Simulation summary

Compound	Space group	Case	Functional	Result
CdMg2Sb6	I4_122	carriers: holes, per-atom: 0.1	r2SCAN	r2SCAN superconducting transition temperature at a doping of 0.1 holes per atom 6.9 K; Tc (anisotropic, r2SCAN, 0.1 holes/atom) 7.1 K; e-ph coupling parameter for 0.1 doped holes per atom using the r²SCAN functional 1.16; logarithmic average phonon frequency ω_log at 0.1 holes per atom in r2SCAN 6.8 meV
Hf3B2O	P3m1	-	r2SCAN	average volume per atom 12.6 Å³ per atom
BiAl3In2Sb4	R3m	(20-25)-oriented surface	r2SCAN+rVV10	surface energy per unit area 0.70 J/m^2
Ir2TaLi	Fm-3m	-	r2SCAN	magnetic moment per atom 0.00 Bohr magnetons per atom
Be3Pd2B	P6_3/mmc	-	r2SCAN	calculated band gap 0.00 eV
Sn9Ga	I-4	(132)-oriented surface	r2SCAN	surface energy per unit area 0.69 J/m^2
orthorhombic ZnGeN2	Pna21	temperature: 300, grain: 2	r2SCAN	largest principal value of the r2SCAN BTE lattice thermal conductivity tensor at 300 K 67.74 W/(m·K); directionally averaged lattice thermal conductivity κl at 300 K for a monoisotopic composition (Peierls–Boltzmann equation, r2SCAN) 69.55 W/(m·K); τ_4ph⁻¹/τ_tot⁻¹ for heat-carrying modes (r2SCAN-BTE, T = 300 K) 3.8 %; κ-weighted median phonon MFP (r2SCAN, BTE, 300 K) 461.5 nm; κ_lat along the a axis at 300 K from the phonon Boltzmann equation in r2SCAN 62.44 W/(m·K); lattice thermal cond. κ_latt ∥ b (T = 300 K, r2SCAN, Boltzmann eq.) 63.18 W/(m·K)
Gd2Y2HO4TeF	I-4m2	gap: HSE06, wavelength: 193, period: 100, width: 30, height: 150	r2SCAN with the gap of HSE06, with independent particles	n (film, λ = 193 nm) 2.23; film extinction coefficient at 193 nm 1.36
Au2Pd4Ag4Po4Te7	C2/m	-	r2SCAN+rVV10	enthalpy of formation -0.12 eV atom⁻¹
CuK3O2	P4_12_12	-	r2SCAN+U	average volume per atom 20.3 Å³ per atom
InO	I4/mmm	-	r2SCAN	enthalpy of formation -1.55 eV atom⁻¹
Rb2PdBi2	Cmcm	-	HSE06	calculated band gap 0.83 eV
TiRhSbO6	P4_2nm	-	r2SCAN+U	shear modulus of elasticity 98 GPa; Young's modulus E 256 GPa
Re2Rb4O9	P2_1	-	r2SCAN0, of the electrons alone, at long wavelengths	refractive index (RI) 1.572; optical anisotropy Δn 0.034
Rb3As9P2	Pbcn	-	r2SCAN+rVV10	shear modulus of elasticity 4.3 GPa; Young's modulus E 11.6 GPa
BeLi2GeS4	I-4	temperature: 300	r2SCAN	largest principal value of the r2SCAN BTE lattice thermal conductivity tensor at 300 K 17.02 W/(m·K); directionally averaged lattice thermal conductivity κl at 300 K for a monoisotopic composition (Peierls–Boltzmann equation, r2SCAN) 15.26 W/(m·K); τ_4ph⁻¹/τ_tot⁻¹ for heat-carrying modes (r2SCAN-BTE, T = 300 K) 7.6 %; κ-weighted median phonon MFP (r2SCAN, BTE, 300 K) 93.6 nm; κ_lat along the a axis at 300 K from the phonon Boltzmann equation in r2SCAN 13.43 W/(m·K); lattice thermal cond. κ_latt ∥ b (T = 300 K, r2SCAN, Boltzmann eq.) 13.43 W/(m·K)